Task: estimate the r2SCAN result for a thin (100)-oriented layer of LaAgAsF (approximately 8 Å thick, indexed in the ordered unit cell, with Cl on the outermost F sites).
Answer: electron affinity χ 4.11 eV

Task: estimate the r2SCAN+D3(BJ) result for V substituting for Zr (site 3 of 3) in HfZr3S6Se2 (space group P2/m) (1 in 6).
Answer: substitution energy E_sub 2.92 eV